{"formula": "Ni₇B₃", "sg": "P6₃mc", "case": "neutral Ni vacancy (VNi) (site 1 of 3), B-rich environment, 40 atoms per supercell", "xc": "PET-OMAD-S (machine-learned potential)", "E_f [eV]": 1.38}
{"formula": "Zr2VGe6", "sg": "C222", "xc": "SG4", "volume per atom [Å³/atom]": 16.5}
{"formula": "La₂GaSb₄", "sg": "P4̄m2", "xc": "optB88-vdW", "electronic DOS in a window of about ±0.4 eV centered on the Fermi energy [states/eV per atom]": 0.330}
{"formula": "MgYPd₂(110)", "sg": "P4/mmm", "case": "4.8 Å slab", "xc": "r²SCAN", "surface energy [J m⁻²]": 1.04}
{"formula": "InAl3P4", "sg": "R3m", "case": "Cd substituting for In, 1 in 4", "xc": "r²SCAN", "remark": "doubtful: the moment doesn't fit the electron count, so bands are partly filled on this k-mesh", "net spin magnetisation per cell [Bohr magnetons]": 0.556, "largest local spin magnetic moment μ_spin [Bohr magnetons]": 0.100}
{"formula": "AgInSn", "sg": "F4̄3m", "case": "Ga-for-In substitution (GaIn), 1/8 substitution", "xc": "r²SCAN", "a-axis lattice constant [Å]": 6.641, "avg. dopant–NN distance (4 neighbors) [Å]": 2.804, "ΔV_atom/V_atom [%]": -1.185}
{"formula": "Ag4In5", "sg": "C2/m", "case": "(100) surface, 5.0 Å film", "xc": "HISS", "theoretical electronic band gap [eV]": 0.00}
{"formula": "K2NbCl6", "sg": "P-3m1", "case": "(0001) surface, 11.3 Å film", "xc": "LDA", "remark": "doubtful: it includes the strain energy of another functional's geometry", "surface energy [J m⁻²]": 0.09}